Calculated properties

Task: estimate the LDA result for NaAgF6 in R-3 (+2% uniaxial strain along [1-100], other dimensions held).
Answer: theoretical band gap 1.1 eV